{"compound": "SnPbScI7", "space_group": "Cm", "method": "PBEsol", "remark": "doubtful", "conduction-band effective mass [m₀]": 1.02}
{"compound": "PdSe2Br6", "space_group": "P-1", "system": "pressure: 2 GPa", "method": "r2SCAN+D3(BJ)", "remark": "without LO-TO splitting", "ω_max(Γ) [cm^-1]": 285}